DFT results

| Compound | Case | Theory | Remark | Electron barrier shift (positive for an increase in effective work function) [eV] |
|---|---|---|---|---|
| substitutional N on the O site in the TiN(001)/m-HfO2(010)/TiN(001) MIM stack, O-rich by 3.7 per nm² | 2.1 Å from the outermost atomic plane of the electrode at interface 1, coordinated by 2 Hf and 1 Ti, 9.4×10¹³ cm⁻² | r2SCAN | one site in one model; only its sign was checked against measurements | 0.09 |